DFT results

| Compound | Space group | System | Method | Remark | Result | experiment |
|---|---|---|---|---|---|---|
| rock-salt ZrC | Fm-3m | +3.38% shear strain between [110] and [001] | DFT-PBEsol | - | D(E) averaged from about 0.2 eV below to about 0.2 eV above EF 0.154 states/eV per atom; average Fermi velocity 5.386 10⁵ m/s; directionally averaged bare plasma frequency 3.191 eV; direction-averaged ρλ 31.85 10⁻¹⁶ Ω m²; ΔE vs. the undeformed cell 7.153 meV atom⁻¹; shear stress component 5.277 GPa | - |
| AlIn3N4 | Cm | - | DFT-PBEsol | - | Hill shear modulus 64.27 GPa; Hill-averaged Young's modulus 168.5 GPa; maximum phonon frequency at Γ (simulation cell) 631.4 1/cm; alloy formation enthalpy from the P63mc parent compounds InN and AlN 61.63 meV atom⁻¹; Hill-averaged Poisson ratio 0.310; HV (empirical estimate) 9.705 GPa | - |
| trigonal ordered Ge₀.₇₅Si₀.₂₅ | P3m1, No. 156 | - | PBE+D3(BJ) | - | V/N 22.2 A^3/atom | - |
| C15 TaV₂ | Fd-3m, No. 227 | at 6 gigapascals | DFT-PBEsol | - | lattice parameter along the a axis 6.988 Å; volumetric mass density 11.01 g/cc; mean nearest-neighbor separation 2.613 Å; minimum first-shell coordination distance d_min of Ta 2.897 Å; longest Ta–neighbour distance in the first coordination sphere 3.026 Å; volumetric change -2.656 % | TaV2 (MgCu2 type, Fd-3m) at ambient pressure: a = 7.16 Å (neutron diffraction) |
| Mg3ZnO4 | I4/mmm | +1.2% biaxial strain in the (001) plane | DFT-PBE | - | calculated minimum direct band gap 3.295 eV | - |
| V3Co | Pm-3n | - | DFT-r2SCAN | doubtful | D(E) averaged from about 0.2 eV below to about 0.2 eV above EF 0.624 states/eV per atom | - |
| tetragonal ordered Al₀.₅In₀.₅ | P4/mmm, No. 123 | - | DFT-PBEsol | doubtful: the cell and its end members may not have kept one structure | ΔE_mix vs. I4/mmm In and I4/mmm Al 167.6 meV atom⁻¹ | - |
| cubic ordered NaI₀.₂₅Br₀.₇₅ | Pm-3m, No. 221 | - | DFT-PBEsol | - | electron effective mass 0.30 m_e | - |